First-principles data

Br4Cs4FrH (I4/m), -1.5% uniaxial strain parallel to [100] | PET-MAD-S 1.6 (machine-learned potential) | ΔE vs. the undeformed cell 0.321 meV atom⁻¹ | σ_uniaxial (tensile > 0) -0.195 GPa
Ga2NP (R3m), +3% isotropic strain within the (0001) plane | PBEsol | ΔE vs. the undeformed cell 18.70 meV atom⁻¹ | average in-plane stress (tensile positive) 6.070 GPa
PdSb3Zr2 (P-4m2), +1.5% isotropic strain within the (001) plane | PET-OMat-S (machine-learned potential) | ΔE vs. the undeformed cell 4.262 meV atom⁻¹ | average in-plane stress (tensile positive) 1.936 GPa
CuHgNaSe4Sn (I-4), (110) biaxial strain, ε∥ = +2.4%, ε⊥ = 0 | r2SCAN | ΔE vs. the undeformed cell 9.616 meV atom⁻¹ | average in-plane stress (tensile positive) 2.216 GPa